DFT results

K2C4N4IBr [C2/m] by DFT-LDA (remark: doubtful: it includes the strain energy of another functional's geometry) => mixing enthalpy with respect to C2/m KC2N2I and C2/m KC2N2Br 0.678 meV per atom